DFT results

Crystal & Symmetry & Case & Functional & Computed bandgap [eV] \\
\hline
KNaO & R3m & - & DFT (LDA) & 1.5 \\
AlV₃Ta₂ & R-3m & - & hybrid DFT (HSE06) & 0.0 \\
GaInBP₃ & P6₃mc & (0001) in-plane biaxial strain of -3%, no out-of-plane cell relaxation & hybrid DFT (HSE06) & 0.5 \\
ScRbK₂I₆ & R3 & - & r²SCAN0 & 4.8 \\